First-principles data

the gas-phase protolysis Ti(CH3)2Cp2 + HI → Ti(CH3)2CpI + CpH by PW6B95-D3(BJ)//ωB97X-D3(BJ) (remark: the same calculation in ωB97M-V missed its lab check on transition metals' reaction enthalpies) → reaction enthalpy at 298 K -3.1 kJ/mol
HfZrO4 (Pc), Sr on Hf's site next to Y on Hf's site, polar orthorhombic phase, Hf and Zr in alternate (001) planes, charge -1 by r2SCAN → Bader charge of O (one atom 1.5 Å from the defect's centre) -0.74 e, Bader charge of O (one atom 1.9 Å from the defect's centre) -1.35 e, Bader charge of O (one atom 2.2 Å from the defect's centre) -1.35 e, Bader charge of O (one atom 2.7 Å from the defect's centre) -0.78 e, Bader charge of O (one atom 2.8 Å from the defect's centre) -1.33 e, Bader charge of O (one atom 2.9 Å from the defect's centre) -1.33 e
Ti occupying the Ru sublattice at the Σ9 (221)[1-10] symmetric tilt boundary of CsCl-structured RuAl, areal solute density 3.75 atoms/nm² by PBEsol + Landauer transport (remark: the same calculation in r2SCAN missed its lab check on pure metals' clean boundaries; may not be converged) → specific resistance added to the clean boundary's 0.529 fΩ m², specific resistance 1.35 fΩ m², mean electron reflection probability 65.0 %, Landauer conductance per area 0.4823 ×10¹⁵ S/m²
Si2Cl6 on the fluorinated (111) surface of bixbyite Y2O3 carrying 3.1 bridging F atoms per nm², coverage 0.52 per nm², reacted: split into Si2Cl5 (on O and Y) and Cl (on Y), 1 Si-Cl bond opened by RPBE-D3//r2SCAN+rVV10 (remark: not checked against measurements; other products may be lower) → reactive adsorption energy from the gas (negative if exothermic) -3.44 eV